Simulation summary

## I4/mmm Y2BiO2(001) on P21/c La2Si2O7(011)
r²SCAN+rVV10 results
remark: this method failed a lab check: work of separation
work of separation: 0.33 J/m^2